formula, space group, theory, result
Pt11Ga5, P2/m, r2SCAN meta-GGA, ħω_p 1.94 eV; Fermi velocity vF (rms) 2.31 ×10⁵ m/s; λ × ρ0 33.3 ×10⁻¹⁶ Ω m²; lowest Drude plasma frequency 1.69 eV; largest intraband plasma frequency 2.16 eV; ρλ product along the best axis 28.2 ×10⁻¹⁶ Ω m²
Ti₃Fe₈Ge, R3m, r2SCAN meta-GGA, ħω_p 2.73 eV; Fermi velocity vF (rms) 2.59 ×10⁵ m/s; λ × ρ0 18.5 ×10⁻¹⁶ Ω m²; lowest Drude plasma frequency 2.61 eV; largest intraband plasma frequency 2.95 eV; ρλ product along the best axis 17.4 ×10⁻¹⁶ Ω m²
Ni₉GaSi₂, P4/mmm, r2SCAN meta-GGA, ħω_p 2.18 eV; Fermi velocity vF (rms) 1.74 ×10⁵ m/s; λ × ρ0 21.7 ×10⁻¹⁶ Ω m²; lowest Drude plasma frequency 2.06 eV; largest intraband plasma frequency 2.25 eV; ρλ product along the best axis 20.5 ×10⁻¹⁶ Ω m²
Sc2TiGaN, P4/mmm, r2SCAN meta-GGA, ħω_p 2.84 eV; Fermi velocity vF (rms) 3.49 ×10⁵ m/s; λ × ρ0 21.6 ×10⁻¹⁶ Ω m²; lowest Drude plasma frequency 2.62 eV; largest intraband plasma frequency 3.24 eV; ρλ product along the best axis 17.2 ×10⁻¹⁶ Ω m²
AgSbTe, C2/m, r2SCAN+rVV10, ħω_p 2.13 eV; Fermi velocity vF (rms) 4.79 ×10⁵ m/s; λ × ρ0 62.7 ×10⁻¹⁶ Ω m²; lowest Drude plasma frequency 1.37 eV; largest intraband plasma frequency 3.00 eV; ρλ product along the best axis 42.3 ×10⁻¹⁶ Ω m²
Ca₃Ni₄Ga₄, I-43m, r2SCAN meta-GGA, ħω_p 2.89 eV; Fermi velocity vF (rms) 3.81 ×10⁵ m/s; λ × ρ0 23.2 ×10⁻¹⁶ Ω m²
La5AuTe4, I4/m, r2SCAN+rVV10, ħω_p 1.64 eV; Fermi velocity vF (rms) 2.96 ×10⁵ m/s; λ × ρ0 56.6 ×10⁻¹⁶ Ω m²; lowest Drude plasma frequency 1.11 eV; largest intraband plasma frequency 1.86 eV; ρλ product along the best axis 45.9 ×10⁻¹⁶ Ω m²
AuSiTe, C2/m, r2SCAN+rVV10, ħω_p 5.24 eV; Fermi velocity vF (rms) 9.31 ×10⁵ m/s; λ × ρ0 17.6 ×10⁻¹⁶ Ω m²; lowest Drude plasma frequency 2.01 eV; largest intraband plasma frequency 8.17 eV; ρλ product along the best axis 7.77 ×10⁻¹⁶ Ω m²
SrP₅, P2₁/m, r2SCAN meta-GGA, ħω_p 1.93 eV; Fermi velocity vF (rms) 2.96 ×10⁵ m/s; λ × ρ0 42.4 ×10⁻¹⁶ Ω m²; lowest Drude plasma frequency 0.91 eV; largest intraband plasma frequency 2.53 eV; ρλ product along the best axis 27.7 ×10⁻¹⁶ Ω m²
V₄W₅, C2/m, r2SCAN meta-GGA, ħω_p 5.80 eV; Fermi velocity vF (rms) 5.24 ×10⁵ m/s; λ × ρ0 8.63 ×10⁻¹⁶ Ω m²; lowest Drude plasma frequency 5.38 eV; largest intraband plasma frequency 6.12 eV; ρλ product along the best axis 7.94 ×10⁻¹⁶ Ω m²
Ca₂Rh₃Bi₄, Fmmm, r2SCAN meta-GGA, ħω_p 2.01 eV; Fermi velocity vF (rms) 3.19 ×10⁵ m/s; λ × ρ0 42.2 ×10⁻¹⁶ Ω m²; lowest Drude plasma frequency 1.45 eV; largest intraband plasma frequency 2.46 eV; ρλ product along the best axis 27.6 ×10⁻¹⁶ Ω m²
Nb₃Sb₂S₆, P6₃/mcm, r2SCAN meta-GGA, ħω_p 2.45 eV; Fermi velocity vF (rms) 3.71 ×10⁵ m/s; λ × ρ0 32.3 ×10⁻¹⁶ Ω m²; lowest Drude plasma frequency 2.17 eV; largest intraband plasma frequency 2.57 eV; ρλ product along the best axis 26.4 ×10⁻¹⁶ Ω m²
YAl5, P6322, r2SCAN meta-GGA, ħω_p 4.09 eV; Fermi velocity vF (rms) 5.73 ×10⁵ m/s; λ × ρ0 18.6 ×10⁻¹⁶ Ω m²; lowest Drude plasma frequency 3.19 eV; largest intraband plasma frequency 4.47 eV; ρλ product along the best axis 16.2 ×10⁻¹⁶ Ω m²
MnNi₁₂Ge₃, P4/mmm, r2SCAN meta-GGA, ħω_p 2.36 eV; Fermi velocity vF (rms) 1.96 ×10⁵ m/s; λ × ρ0 21.5 ×10⁻¹⁶ Ω m²; lowest Drude plasma frequency 1.98 eV; largest intraband plasma frequency 2.53 eV; ρλ product along the best axis 19.2 ×10⁻¹⁶ Ω m²
Mg₃Ni₂Sn₃, Cmcm, r2SCAN meta-GGA, ħω_p 4.79 eV; Fermi velocity vF (rms) 6.40 ×10⁵ m/s; λ × ρ0 14.6 ×10⁻¹⁶ Ω m²; lowest Drude plasma frequency 4.03 eV; largest intraband plasma frequency 5.23 eV; ρλ product along the best axis 12.7 ×10⁻¹⁶ Ω m²
Fe₅Pd₂Pt₅, C2/m, r2SCAN meta-GGA, ħω_p 5.05 eV; Fermi velocity vF (rms) 5.07 ×10⁵ m/s; λ × ρ0 12.5 ×10⁻¹⁶ Ω m²; lowest Drude plasma frequency 4.21 eV; largest intraband plasma frequency 6.27 eV; ρλ product along the best axis 7.58 ×10⁻¹⁶ Ω m²